r2SCAN+rVV10 gives the ScNi2 (111)/BeO (11-20) interface (remark: this method failed a lab check: work of separation) a W_sep of 1.14 J/m2.
r²SCAN gives the c-BN (001)/MgAu interface an interfacial energy γ of 4.21 J/m2.
r2SCAN with HSE06 band edges predicts that Ti2AlN on SiGe(110) (remark: this method failed its lab check) has a φ_Bn of 0.56 eV and a φ_Bp of 0.48 eV.
r2SCAN+rVV10 gives the InGaSb2 (001) [zincblende (100)]/Ba2PdF6 (100) interface a W_sep of 1.08 J/m2, a shortest interatomic distance across the interface of 1.95 Å and an interface dipole of -0.48 eV.
r2SCAN+rVV10 with HSE06 band edges gives the As (01-12)/PdSe2 monolayer contact (remark: this method failed a lab check: a barrier's change between two contacts, against spectra) a φ_Bn of 0.873 eV and a φ_Bp of 1.372 eV.
HSE06 + SOC predicts that In0.4375Ga0.5625As/AlAs0.625Sb0.375 on InP(001) has a CBO (second layer relative to the first layer) of 0.776 eV, a VBO (first layer relative to the second layer) of 0.119 eV, a calculated band gap E_g of the first layer of 0.627 eV and a calculated band gap E_g of the second layer of 1.523 eV.
r2SCAN with HSE06 band edges predicts that the GaAs (110)/Pd2Si interface (remark: this method failed a lab check: a barrier's change between two contacts on one III–V crystal; this method failed a lab check: a barrier's change between two nitrides or other such compounds on Si or Ge) has a φ_Bn of 0.72 eV and a φ_Bp of 0.50 eV.
r2SCAN+rVV10 gives the SrCaGe (100)/rhombohedral Ga2O3 (10-11) interface a W_sep of 2.32 J/m2, a shortest interatomic distance across the interface of 2.17 Å and an interface dipole of -2.55 eV.
r²SCAN gives Ir3Ni on top of HfSiO4 (remark: a learned potential made the glass; this method failed a lab check: effective work function on HfO₂) a WF_eff of 5.031 eV.
r2SCAN with HSE06 band edges predicts that Ta on CdSe(0001) (remark: this method failed a lab check: a barrier's change between two contacts on one III–V crystal; this method failed a lab check: a barrier's change between two nitrides or other such compounds on Si or Ge) has a φ_Bn of -0.46 eV and a φ_Bp of 1.87 eV.
r2SCAN+rVV10 with HSE06 band edges predicts that Pnnm CuSe2(010) on R-3m CaGa2As2(10-14) (remark: this method failed a lab check: a barrier's change between two metals on one substrate) has a φ_Bn of 1.15 eV and a φ_Bp of -0.74 eV.
r2SCAN+rVV10 predicts that P21 HfZrO4(001) on Fm-3m NbN(100) (remark: an idealized interface; this method failed its lab check) has a clamped-ion inverse interface capacitance of -1.5 m²/F and a ΔEOT (frozen ions) of -0.5 Å.
r2SCAN+rVV10 with HSE06 band edges predicts that Si (111) on hexagonal Si3N4 (0001) has a VBO (film relative to the substrate) of 1.72 eV and a CBO (film relative to the substrate) of -2.95 eV. As measured, the interface of Si with Si3N4 (amorphous) has a valence band offset of 1.7 eV (in size, film, both layers hydrogenated amorphous, approximate, XPS) and a conduction band offset of 2 eV (Si3N4's edge is the higher, film, approximate).
r2SCAN+rVV10 predicts that the FeB-structured ZrSi (210)/Ni (111) interface (remark: this method failed its lab check) has a W_sep of 3.84 J/m2, a work of adhesion (lesser of the work of separation and twice the metal surface energy) of 3.84 J/m2 and an equilibrium wetting angle θ_eq of 56 °.
r2SCAN+rVV10 gives the Ta (110)/BaCu4S3 (021) interface (remark: this method failed a lab check: work of separation) a W_sep of 2.97 J/m2.
r2SCAN+rVV10 predicts that Cmcm Zr3AlN(010) on Pa-3 PdSb2(110) has a W_sep of 3.59 J/m2, a shortest interatomic distance across the interface of 2.70 Å and a contact potential difference Φ(film) − Φ(substrate) of -0.55 eV.
HSE gives fluorine on an interstitial interface site of a TiSi(111) film on Si(001) (1.12·10¹⁴ at./cm²) (remark: another sort of site lies lower; a nearly equal site gives another shift; an idealized interface; the same calculation in r2SCAN failed its lab check) an energy of segregation from the silicon interior to the interface of -1.91 eV, an energy to transfer the dopant from the TiSi interior to the interface of -2.88 eV, a partition energy ΔE_part (TiSi − Si) of 0.97 eV and a ΔΦ_Bn (doped − undoped) of -0.07 eV.
r2SCAN+rVV10 with HSE06 band edges predicts that BaO2 (001) on AlP (100) has a VBO (film relative to the substrate) of -1.76 eV and a CBO (film relative to the substrate) of -0.17 eV.
r2SCAN+rVV10 gives I4/mmm WSi2(001) on C2/m TiO(20-1) a W_sep of 2.88 J/m2, a shortest interatomic distance across the interface of 2.48 Å and a contact potential difference Φ(film) − Φ(substrate) of 1.85 eV.
r2SCAN+rVV10 with HSE06 band edges predicts that Zr3GeO8 (001) on Gd2Ti2O7 (100) (remark: 4f levels left out) has a VBO (film relative to the substrate) of 0.65 eV and a CBO (film relative to the substrate) of 1.87 eV.
r2SCAN with hybrid band edges gives amorphous NbSmO4 on Ge (remark: a learned potential made the glass; this method failed its lab check; 4f levels left out) an electron injection barrier of 1.969 eV and a hole injection barrier of 2.855 eV.
r2SCAN+rVV10 gives the Bi2Se3 (0001)/RbSmSe2 (0001) interface a W_sep of 0.36 J/m2, a shortest interatomic distance across the interface of 3.56 Å and an interface dipole of 3.06 eV.
HSE06 + SOC gives the InAlN (In fraction 0.0625)–AlGaN (Al fraction 0.25) heterointerface, (0001) orientation, at the in-plane lattice constant of GaN (remark: this method failed a lab check: barrier for holes) a VBO (first layer relative to the second layer) of -0.324 eV.
r2SCAN+rVV10 with HSE06 band edges predicts that a vertical WSSe/PtSTe heterostructure of monolayers (remark: this method failed a lab check: barrier for holes) has a VBO (bottom layer relative to the top layer) of 0.256 eV.